DFT results

Mg substituting for Si at the (211) twin boundary in C11b WSi2, substituting on the most compressed Si site, one solute atom per 0.85 nm² | DFT-r2SCAN (remark: not checked against measurements) | solute binding energy relative to a substitutional site in bulk WSi2, negative if bound: 0.61 eV